SnGe7Se5Te3 in Pm
functional: rev-vdW-DF2
mean interatomic distance between tellurium and its 3 nearest neighbouring atoms: 2.827 Å

monoclinic WTeSe in Pm, no. 6
functional: r²SCAN+rVV10
mean interatomic distance between tellurium and its 3 nearest neighbouring atoms: 2.715 Å

monoclinic Mo4S3Te4Se in Pm, no. 6
functional: rev-vdW-DF2
mean interatomic distance between tellurium and its 3 nearest neighbouring atoms: 2.721 Å
mean interatomic distance between selenium and its 3 nearest neighbouring atoms: 2.555 Å

monoclinic Bi2Sb2Se3Te2S in Cm, no. 8
functional: PBE+D3(BJ)
mean interatomic distance between tellurium and its 3 nearest neighbouring atoms: 3.052 Å
mean interatomic distance between sulfur and its 3 nearest neighbouring atoms: 2.949 Å

monoclinic Cr5Te5S3 in Cm, no. 8
functional: DFT-PBEsol
mean interatomic distance between tellurium and its 3 nearest neighbouring atoms: 2.700 Å
mean interatomic distance between sulfur and its 3 nearest neighbouring atoms: 2.341 Å

monoclinic Pd2Se2TeS in P2_1, no. 4
functional: DFT-PBEsol
mean interatomic distance between tellurium and its 3 nearest neighbouring atoms: 2.593 Å

monoclinic ordered PtTe0.5Se1.5 in P2/m, no. 10
functional: PBE+D3(BJ)
mean interatomic distance between tellurium and its 3 nearest neighbouring atoms: 2.647 Å

monoclinic BiSb3Se2TeS3 in Cm, no. 8
functional: PBE+D3(BJ)
mean interatomic distance between tellurium and its 3 nearest neighbouring atoms: 3.072 Å
mean interatomic distance between sulfur and its 3 nearest neighbouring atoms: 2.775 Å

monoclinic Bi4P4TeS5 in P2/m, no. 10
functional: DFT-PBEsol
mean interatomic distance between tellurium and its 3 nearest neighbouring atoms: 2.932 Å
mean interatomic distance between sulfur and its 3 nearest neighbouring atoms: 2.457 Å

PtPdSe3Te in P21
functional: rev-vdW-DF2
mean interatomic distance between tellurium and its 3 nearest neighbouring atoms: 2.611 Å

monoclinic HfSnTe4 in P2/m, no. 10
functional: r²SCAN+D3(BJ)
mean interatomic distance between tellurium and its 3 nearest neighbouring atoms: 2.923 Å

monoclinic Bi2Sb2TeSe5 in Pm, no. 6
functional: PBE+D3(BJ)
mean interatomic distance between tellurium and its 3 nearest neighbouring atoms: 2.978 Å
mean interatomic distance between selenium and its 3 nearest neighbouring atoms: 2.911 Å